Calculated properties

cubic TaNbCoAl in No. 216 by LAK -> near-Fermi-level density of states (DOS, window half-width ≈ 0.4 eV) 0.654 states/eV per atom, spin polarization near the Fermi level -24.13 %, maximum site-projected spin moment 1.648 μB
Ti4C2Te3Se in Amm2 by rev-vdW-DF2 -> atomic volume 21.8 Å3/atom